Calculated properties

(VO)2P2O7 in Pbcn, neutral P vacancy, P-rich by r2SCAN+U => ΔEf 8.91 eV